Calculated properties

With r²SCAN, we obtain for tetragonal Y4HfIr5 (space group P4/mmm) a width of hyperbolic range of 0.00 eV and a mean interband ε2 from 800 to 2500 nm of 45.

Calculations on rhombohedral CaPd4ZnSb2 (space group R-3m) with r²SCAN yield a bulk modulus of 78 GPa.

With r2SCAN+U+rVV10, we obtain for triclinic C4H4Mn3O10P2 (space group P-1) a mean Bader charge (Mn) of 1.61 e, a mean Bader charge (H) of 0.10 e, a mean Bader charge (C) of 0.52 e, a mean Bader charge (P) of 3.66 e and a mean Bader charge (O) of -1.46 e.

Calculations on Ta2Nb3Fe (space group Cmmm) with r²SCAN yield a mean Bader basin volume (Ta) of 17.8 Å³, a mean Bader basin volume (Nb) of 16.6 Å³ and a mean Bader basin volume (Fe) of 15.7 Å³.